Q: What does DFT (r2SCAN) give for a N_{i} center in wurtzite aluminum nitride in P6_3mc, #186 (charge -1) (remark: such values missed their lab check)?
A: The N 1s XPS binding energy shift from the pristine host (initial-state approximation, one atom 0.0 Å away from the defect center) is -0.58 eV, the N 1s XPS binding energy shift from the pristine host (initial-state approximation, one atom 1.5 Å away from the defect center) is -0.64 eV, the N 1s XPS binding energy shift from the pristine host (initial-state approximation, one atom 2.4 Å away from the defect center) is -0.92 eV, the initial-state contribution to the N 1s XPS binding-energy shift from the pristine crystal, averaged over 2 atoms 2.7 Å from the defect centre is -0.88 eV, the initial-state contribution to the N 1s XPS binding-energy shift from the pristine crystal, averaged over 2 atoms 3.0 Å from the defect centre is -0.40 eV and the initial-state contribution to the N 1s XPS binding-energy shift from the pristine crystal, averaged over 2 atoms 3.2 Å from the defect centre is -0.35 eV.

Q: What does DFT (r2SCAN) give for the P_{Si}–H_{i} complex in beta-silicon nitride in P6_3/m, #176 (charge -2) (remark: such values missed their lab check)?
A: The N 1s XPS binding energy shift from the pristine host (initial-state approximation, one atom 3.4 Å away from the defect center) is -0.90 eV, the N 1s XPS binding energy shift from the pristine host (initial-state approximation, one atom 3.7 Å away from the defect center) is -1.00 eV and the N 1s XPS binding energy shift from the pristine host (initial-state approximation, one atom 4.0 Å away from the defect center) is -1.14 eV.

Task: estimate the DFT (r2SCAN) result for the H_{i}–H_{i} complex in sinoite (disilicon dinitride oxide) (charge 0) (remark: such values missed their lab check).
Answer: initial-state contribution to the N 1s XPS binding-energy shift from the pristine crystal, averaged over 2 atoms 3.0 Å from the defect centre 0.04 eV, Si 2p XPS binding energy shift from the pristine host (initial-state approximation, one atom 3.1 Å away from the defect center) 0.00 eV, initial-state contribution to the Si 2p XPS binding-energy shift from the pristine crystal, averaged over 2 atoms 3.2 Å from the defect centre 0.00 eV, initial-state contribution to the N 1s XPS binding-energy shift from the pristine crystal, averaged over 2 atoms 4.6 Å from the defect centre -0.10 eV and N 1s XPS binding energy shift from the pristine host (initial-state approximation, one atom 4.7 Å away from the defect center) -0.04 eV

Q: What does DFT (r2SCAN) give for O on N's site in BN in F-43m (charge +1) (remark: such values missed their lab check)?
A: The initial-state contribution to the N 1s XPS binding-energy shift from the pristine crystal, averaged over 12 atoms 2.5 Å from the defect centre is 0.80 eV.